Calculated properties

When the reaction Cl* + HfCp(NMe2)3 → NMe2* + Hf(C5H5)Cl(NMe2)2 (HfCp(NMe2)3 = (cyclopentadienyl)tris(dimethylamido)hafnium) on m-HfO2(-111) with surface chlorine in both bridging (6.9 nm⁻²) and terminal (2.3 nm⁻²) positions (1.31 nm² surface unit cell, gas-phase pressure of 10 Pa) is calculated with transition-state theory on rev-vdW-DF2//r2SCAN+rVV10 (remark: this method missed its lab check on sticking probabilities; includes the strain of a crowded layer), the log10 of the net rate per site in s⁻¹, ignoring competing reactions (150 °C) is -19.9, the log10 of the net rate per site in s⁻¹, ignoring competing reactions (250 °C) is -16.9, the log10 of the net rate per site in s⁻¹, ignoring competing reactions (350 °C) is -14.8 and the log10 of the net rate per site in s⁻¹, ignoring competing reactions (450 °C) is -13.3.

We ran transition-state theory on rev-vdW-DF2//r2SCAN+rVV10 on the reaction Mo(CO)6 → Mo(CO)5* + CO on α-cristobalite SiO2(101) surface with a single-silanol density of 4.9 nm⁻² (1.63 nm² surface unit cell, gas-phase pressure of 10 Pa) (remark: this method missed its lab check on sticking probabilities) and found that its log10 of the net rate per site in s⁻¹, ignoring competing reactions (150 °C) is -11.3, its log10 of the net rate per site in s⁻¹, ignoring competing reactions (250 °C) is -9.1, its log10 of the net rate per site in s⁻¹, ignoring competing reactions (350 °C) is -7.6 and its log10 of the net rate per site in s⁻¹, ignoring competing reactions (450 °C) is -6.5.

When the reaction Hf(MeCp)2Me2 → Hf(MeCp)Me2* + MeCp* (Hf(MeCp)2Me2 = dimethylbis(methylcyclopentadienyl)hafnium) on Mo (110), bare (1.12 nm² surface unit cell, gas-phase pressure of 10 Pa) is calculated with transition-state theory on optB88-vdW//r2SCAN+rVV10 (remark: r2SCAN+rVV10 missed its lab check on sticking probabilities; a higher saddle may lie on the way; crowded by its periodic images; the adsorbed molecule has a nearly broken bond; the saddle covers only part of the step; the saddle may be that of another motion; with estimated vibrations), the log10 of the net rate per site in s⁻¹, ignoring competing reactions (150 °C) is 4.1, the log10 of the net rate per site in s⁻¹, ignoring competing reactions (250 °C) is 4.1, the log10 of the net rate per site in s⁻¹, ignoring competing reactions (350 °C) is 4.0 and the log10 of the net rate per site in s⁻¹, ignoring competing reactions (450 °C) is 4.0.

When the reaction [C6H6N]* + Mo(CO)6 → [C6H6N]Mo(CO)5* + CO at a full inhibitor layer of aniline (bound by aniline → C6H6N* + ½ H2; 4.5 per nm²), less one molecule per cell, on bare TiN(100) (1.78 nm² cell, gas at 10 Pa) is calculated with transition-state theory on optB88-vdW//r2SCAN+rVV10 (remark: not checked against measurements; its electronic state is in doubt; with estimated vibrations), the log10 of the net rate per site in s⁻¹, ignoring competing reactions (150 °C) is -12.6, the log10 of the net rate per site in s⁻¹, ignoring competing reactions (250 °C) is -10.7 and the log10 of the net rate per site in s⁻¹, ignoring competing reactions (350 °C) is -9.4.

When the reaction Ru(tmm)(CO)3 → Ru(tmm)(CO)2* + CO* (Ru(tmm)(CO)3 = tricarbonyl(trimethylenemethane)ruthenium) at a full inhibitor layer of diethyl disulfide (bound by Et2S2 → 2 C2H5S*; 2.5 per nm²) on Ru (0001), bare (1.57 nm² surface unit cell, gas-phase pressure of 10 Pa) is calculated with transition-state theory on optB88-vdW//r2SCAN+rVV10 (remark: not checked against measurements; from a constrained structure, not a true saddle; the inhibitors move aside, over an unknown barrier; the product can fall back, so it assumes a further step that takes 1 s; the top may be a constrained point on the way into the layer; with estimated vibrations), the log10 of the net rate per site in s⁻¹, ignoring competing reactions (150 °C) is -7.3, the log10 of the net rate per site in s⁻¹, ignoring competing reactions (250 °C) is -6.2 and the log10 of the net rate per site in s⁻¹, ignoring competing reactions (350 °C) is -6.2.

We ran transition-state theory on rev-vdW-DF2//r2SCAN+rVV10 on the reaction C4H11O3Si* + H2O → Si(nBu)(OH)3 + OH* at a full inhibitor layer of butyltrihydroxysilane (bound by Si(nBu)(OH)3 + NH2* → SiC4H11O3* + NH3; 3.4 per nm²) on a-Si3N4 with 4.3 NH2/nm² and 4.3 NH/nm² (1.16 nm² surface unit cell, gas-phase pressure of 10 Pa) (remark: r2SCAN+rVV10 missed its lab check on layers' densities and losses; its edge-sharing tetrahedra may be unusually reactive; one patch of a glass that a learned potential made; the slab has a lower form) and found that its log10 of the net rate per site in s⁻¹, ignoring competing reactions (150 °C) is -15.4, its log10 of the net rate per site in s⁻¹, ignoring competing reactions (250 °C) is -12.5, its log10 of the net rate per site in s⁻¹, ignoring competing reactions (350 °C) is -10.5 and its log10 of the net rate per site in s⁻¹, ignoring competing reactions (450 °C) is -9.1.

When the reaction Ta(NMe2)5 → Ta(NMe2)4* + NMe2* (Ta(NMe2)5 = pentakis(dimethylamido)tantalum) at a full inhibitor layer of butanethiol (bound by BuSH → C4H9S* + ½ H2; 6.1 per nm²), less one molecule per cell, on W (110), bare (1.48 nm² surface unit cell, gas-phase pressure of 10 Pa) is calculated with transition-state theory on r2SCAN+rVV10 (remark: not checked against measurements; from a constrained structure, not a true saddle; the final products' energy is unknown; the inhibitors move aside, over an unknown barrier; the reference layer relaxed to a lower form; with estimated vibrations), the log10 of the net rate per site in s⁻¹, ignoring competing reactions (150 °C) is -88.5, the log10 of the net rate per site in s⁻¹, ignoring competing reactions (250 °C) is -72.8 and the log10 of the net rate per site in s⁻¹, ignoring competing reactions (350 °C) is -62.1.

We ran transition-state theory on HSE06-D3(BJ)//r2SCAN+rVV10 on the reaction Si-H* + Ru(tmm)(CO)3 → Si-Ru(CO)3(tmm·H)* (Ru(tmm)(CO)3 = tricarbonyl(trimethylenemethane)ruthenium) at a full inhibitor layer of butanethiol (bound by BuSH + NH2* → C4H9S* + NH3; 3.4 per nm²) on Si(100)-(2×1), with one NH2 and one H on each dimer, and every NH2 on the same side of the row (1.18 nm² cell, gas at 10 Pa) (remark: not checked against measurements; an unconfirmed saddle; the product can fall back, so it assumes a further step that takes 1 s; with estimated vibrations) and found that its log10 of the net rate per site in s⁻¹, ignoring competing reactions (150 °C) is -18.8, its log10 of the net rate per site in s⁻¹, ignoring competing reactions (250 °C) is -16.3 and its log10 of the net rate per site in s⁻¹, ignoring competing reactions (350 °C) is -15.9.

We ran transition-state theory on rev-vdW-DF2//r2SCAN+rVV10 on the reaction NiCp2 → C10H9Ni* + H* (by C-H scission; NiCp2 = bis(cyclopentadienyl)nickel) at a full inhibitor layer of aniline (bound by aniline → C6H6N* + ½ H2; 5.4 per nm²) on Cu (111), bare (1.48 nm² surface unit cell, gas-phase pressure of 10 Pa) (remark: not checked against measurements; a surface atom is drawn up, over an unknown barrier; from a constrained structure, not a true saddle; its electronic state is in doubt; the final products' energy is unknown; with estimated vibrations) and found that its log10 of the net rate per site in s⁻¹, ignoring competing reactions (150 °C) is -30.1, its log10 of the net rate per site in s⁻¹, ignoring competing reactions (250 °C) is -24.3 and its log10 of the net rate per site in s⁻¹, ignoring competing reactions (350 °C) is -20.3.